Calculated properties

With r2SCAN+rVV10, we obtain for tetragonal BrClPd in I$\bar{4}$ a magnetic moment of 0.0 Bohr magnetons per atom. With r2SCAN+U+rVV10, we obtain for MnTi2Cl6 in P-3m1 a magnetic moment of 0.0 Bohr magnetons per atom. Calculations on orthorhombic LiSbSr in Pnma with r2SCANh yield a magnetic moment of 0.0 Bohr magnetons per atom. With HSEsol, we obtain for CsMgAs in P63/mmc a magnetic moment of 0.0 Bohr magnetons per atom. With r2SCAN meta-GGA, we obtain for KPb3Se4 in Pm-3m a magnetic moment of 0.0 Bohr magnetons per atom. With r2SCAN+rVV10, we obtain for orthorhombic CsFeO$_{2}$ in Ima2 a magnetic moment of 0.0 Bohr magnetons per atom. With GGA-PBE, we obtain for triclinic CdOsP$_{8}$ in P$\bar{1}$ a magnetic moment of 0.0 Bohr magnetons per atom. With LAK, we obtain for BaZn2AlP3 in P42/mmc a magnetic moment of 0.0 Bohr magnetons per atom.